First-principles data

Calculations on one He atom in a-Y2Si2O7 with transition-state theory on r²SCAN on r²SCAN+rVV10 geometries (remark: not checked against measurements; a learned potential made the glass; uncertain by an order of magnitude or more; a real film may be far more permeable) yield a log10 of the permeability in mol/(m s Pa) (dilute gas, 25 °C, median over 5 cells) of -35.7, a log10 of the permeability in mol/(m s Pa) (dilute gas, 200 °C, median over 5 cells) of -27.5, a log10 of the permeability in mol/(m s Pa) (dilute gas, 400 °C, median over 5 cells) of -23.4 and a log10 of the permeability in mol/(m s Pa) (dilute gas, 900 °C, median over 5 cells) of -19.2.